With HISS, we obtain for the (1 1 0) facet of orthorhombic Ni$_2$Co$_2$GeSi$_3$ (Fmm2) (11.0 Å thick film) (remark: doubtful: it includes the strain energy of another functional's geometry) a surface energy of 1.11 J m-2.
With r²SCAN+SOC, we obtain for the (11-20) facet of hexagonal La$_2$Cu$_2$GeSn (P-6m2) (6.6 Å thick film) a density of states N(E) averaged over approximately E$_F$ ± 0.2 eV of 0.749 states/eV per atom.
With PBEsol, we obtain for tetragonal Cd$_2$SeS (P-4m2) (remark: doubtful) an ε$_s$ of 11.7.
With HSE12s, we obtain for Na$_{Zr}$ in rhombohedral CrV$_3$Zr$_2$ (R-3m) (1-in-8 replacement) a density of states N(E) averaged over approximately E$_F$ ± 0.4 eV of 0.884 states/eV per atom.
With HSE06, we obtain for the (110) surface of NbIr8 (I4/mmm) (11.6 Å film) (remark: doubtful: it includes the strain energy of another functional's geometry) a surface energy of 3.17 J m-2.
Calculations on Cl substituting for Se in NaSe (P63/mmc) (1 in 16) with SevenNet-0 (machine-learned potential) yield a substitutional energy of -1.64 eV.
With PBEsol, we obtain for a neutral H interstitial in HfCo4Zn8 (C2/m) (26-atom cell) a density of states N(E) averaged over approximately E$_F$ ± 0.4 eV of 0.703 states/eV per atom, a spin polarisation near the Fermi level of -30.88 %, a total spin moment m$_s$ of the cell of 6.941 μB and a maximum spin magnetic moment on a single atom of 1.010 μB.
With r²SCAN+D3(BJ), we obtain for CaTaNO2 (I4/mcm) a V/N of 12.0 Å³ per atom.